| Formula | Space group | Case | Method | Remark | ΔE_sub [eV] |
|---|---|---|---|---|---|
| ilmenite-type LN | - | substitutional Re on the Nb site (Re_Nb), substituted fraction x = 1/8 | DFT-LDA | doubtful: it includes the strain energy of another functional's geometry | 5.36 |
| TiIr3 | No. 194 | substitutional Mo on the Ti site (Mo_Ti), substituted fraction x = 1/6 | AM05 | doubtful: it includes the strain energy of another functional's geometry | 0.70 |
| IrSn | P-3m1 | Si substituting for Sn, 1 in 18 | MACE-MPA-0 (machine-learned potential) | - | -0.78 |
| Nb4IrPd3Si4 | No. 6 | substitutional Al on the Si site (Al_Si) (site 4 of 4), substituted fraction x = 1/8 | SevenNet-l3i5 (machine-learned potential) | - | 0.60 |
| Mg3IrZn8 | No. 156 | substitutional Mn on the Mg site (Mn_Mg) (next to 4 Mg and 12 Zn), substituted fraction x = 1/9 | r²SCAN+rVV10 | - | -0.13 |
| Ti6MoCo5 | Immm | Hf substituting for Ti (8-fold site), 1 in 12 | MACE-MPA-0 (machine-learned potential) | - | 0.13 |
| Mg5PdZn2 | No. 69 | substitutional Cu on the Pd site (Cu_Pd), substituted fraction x = 1/4 | DFT (PBEsol) | - | 1.42 |
| CdZn6S7 | No. 160 | substitutional P on the S site (P_S) (site 4 of 7), substituted fraction x = 1/21 | HSE06 hybrid DFT | doubtful: it includes the strain energy of another functional's geometry | 3.03 |